Computed values

PdAuBi6 (space group R-3), neutral Au_Pd, supercell size: 32 atoms; r2SCAN+SOC; DOS within ~0.4 eV of EF: 0.514 states/eV per atom
TiPd2 (space group I4/mmm), Na substituting for Ti, 1 in 9; PBEsol; DOS within ~0.4 eV of EF: 0.667 states/eV per atom
ZrCrB (space group P4/nmm), neutral V_Cr, supercell size: 24 atoms; r2SCAN; DOS within ~0.4 eV of EF: 0.758 states/eV per atom
ZrNbSe2Te2 (space group P2/m), neutral V_Te, supercell size: 24 atoms; HSE12; DOS within ~0.4 eV of EF: 0.258 states/eV per atom
Zr4NiP (space group P4/mcc), Pt substituting for Ni, 25% Pt; r2SCAN-L; DOS within ~0.4 eV of EF: 0.897 states/eV per atom
Ba2Pd3AuSn4 (space group P-4m2), neutral V_Sn (site 2 of 3), supercell size: 30 atoms; optB88-vdW; DOS within ~0.4 eV of EF: 0.566 states/eV per atom
LuPtSn (space group P31m), neutral Pt_Sn, supercell size: 27 atoms; r2SCAN; DOS within ~0.4 eV of EF: 0.435 states/eV per atom
La2Cu2O5 (space group Pbam), Na_La, 1 in every 8 substituted; HISS; DOS within ~0.4 eV of EF: 0.131 states/eV per atom
NiPt3Si4Ge4 (space group P4/mmm); PBEsol; DOS within ~0.4 eV of EF: 0.357 states/eV per atom; energy relative to the composition-weighted average of NiSiGe and PtSiGe in their P4/mmm forms: 12.75 meV/atom
Hf4C3O (space group Cmmm), Si_C (site 1 of 2), 1 in every 12 substituted; r2SCAN; DOS within ~0.4 eV of EF: 0.221 states/eV per atom
ScPtPdZn (space group I-4m2), neutral Pt vacancy, 32-atom cell; PBEsol; DOS within ~0.4 eV of EF: 0.409 states/eV per atom
Pt3In8Ga (space group Pm-3m); r2SCAN+SOC; DOS within ~0.4 eV of EF: 0.319 states/eV per atom
SrCu2O3 (space group Cmmm), Co_Cu, 25% Co-doped; r2SCAN (remark: doubtful: the cells may be in different spin or electronic states, so their differences needn't come from the stated change); DOS within ~0.4 eV of EF: 0.102 states/eV per atom; spin polarisation of the electronic states near the Fermi level: 39.71 %; cell spin magnetic moment: 2 μB; largest atomic spin magnetic moment: 2.310 μB
Sc2ZrN2 (space group R-3m), In substituting for Sc, 1 in 14; r2SCAN; DOS within ~0.4 eV of EF: 0.495 states/eV per atom
La2Pd4As3P (space group P-4m2), Au_Pd (site 1 of 3), 1 in every 16 substituted; PBEsol; DOS within ~0.4 eV of EF: 0.359 states/eV per atom
Ti5Sn3 (space group P63/mcm), As substituting for Sn, 1 in 12; r2SCAN; DOS within ~0.4 eV of EF: 0.820 states/eV per atom